DFT results

[r2SCAN+U] CoB2S4O16 in P21/c: distance to the next valence band of its spin = 0.03 eV
[DFT (r2SCAN)] Rh₂FeSi in I4/mmm, no. 139: colour CIELAB (L*) = 77, colour CIELAB (a*) = -2, colour CIELAB (b*) = -5, colour CIELAB (C*) = 5
[r2SCAN + SOC] Ac(CN₂)Cl in P2₁/m, no. 11: valence spin splitting = 0.00 meV, valence spin splitting coefficient α = 0.00 eV Å, conduction spin splitting = 0.00 meV, conduction spin splitting coefficient α = 0.00 eV Å
[r2SCAN+rVV10] ZrBi in P4/nmm, no. 129: nearest neighbours (Zr–Bi) = 3.01 Å
[DFT (r2SCAN)] Au₄ZnGa in Cmc2₁, no. 36: states at the Fermi level = 0.24 per eV per atom
[DFT (r2SCAN)] K₂SeF₆ in P3̄m1, no. 164: field gradient Vzz (K) = -0.29 ×10²¹ V/m², field gradient's asymmetry (K) = 0.00, quadrupole coupling size (K) = 0.421 MHz, highest NQR line (K) = 0.211 MHz, field gradient Vzz (Se) = 0.069 ×10²¹ V/m², field gradient's asymmetry (Se) = 0.00
[DFT (r2SCAN)] Sc₄Sn₃ in I4̄3d, no. 220: colour CIELAB (L*) = 75, colour CIELAB (a*) = 1, colour CIELAB (b*) = 4, colour CIELAB (C*) = 4
[DFT (r2SCAN)] CrFeP in Pnma, no. 62: log moment slope with log volume = 1.73, hydrostatic bulk modulus = 182 GPa
[DFT (r2SCAN)] Sr2Ir12Si7 in P-3: field gradient Vzz (Sr) = -1.40 ×10²¹ V/m², field gradient's asymmetry (Sr) = 0.00, quadrupole coupling size (Sr) = 10.4 MHz, highest NQR line (Sr) = 1.73 MHz
[r2SCAN+rVV10] Sn₄PTe₂Se in P2/m, no. 10: band centre from the Fermi level (filled shells, Te 5s) = -11.41 eV, electrons per atom (filled shells, Te 5p) = 4.3, band centre from the Fermi level (filled shells, Te 5p) = -2.96 eV, electrons per atom (filled shells, Se 4p) = 4.4, band centre from the Fermi level (filled shells, Se 4p) = -3.59 eV
[r2SCAN+rVV10] Y₆AuTe₅ in C2/m, no. 12: mean Bader charge (Y) = 1.71 e, mean Bader charge (Au) = -2.78 e, mean Bader charge (Te) = -1.50 e
[GW (G0W0 from HSE06)] ordered Sn₀.₅Ge₀.₅Te in R3m, no. 160: calculated band gap = 0.38 eV
[r2SCAN+rVV10] ordered Ba₀.₇₅Ca₀.₂₅Te in P2/c, no. 13: formation energy = -2.04 eV/atom
[r2SCAN+rVV10 shifted to the HSE06 gap] FrGdTe2 in R-3m: calculated onset above band gap = 0.47 eV, onset of direct absorption at 10 per μm = 2.70 eV, direct absorption at 589 nm = 0.30 per μm, efficiency of an ideal solar cell 0.5 μm thick by direct absorption = 14.3 %
[DFT (r2SCAN)] LaY₅Rh₆ in Immm, no. 71: resistivity times mean free path along worst axis = 20.7 ×10⁻¹⁶ Ω m²
[DFT (r2SCAN)] MgAg₂Sb in P4/mmm, no. 123: formation energy = -0.11 eV/atom